[PBEsol] cubic chromium nitride, magnesium-for-chromium substitution, 1 out of 16 (remark: not the ground state): unit cell dimension a = 4.063 angstrom, mean dopant-site bond length (CN = 6) = 2.082 angstrom
[SevenNet-0 (machine-learned potential)] Y5Pt2Ag (Fmmm), aluminum-for-platinum substitution, 1 out of 8: ΔE_sub = 1.79 eV